First-principles data

compound, symmetry, functional, birefringence, refractive index
NaIn2AlF6, "Fm-3m, cubic", "HSE06, of the electrons alone, at long wavelengths", 0.000, 1.740
Tl2ThSnTe4, "Imma, orthorhombic", "r2SCAN, of the electrons alone, at long wavelengths", 0.116, 3.547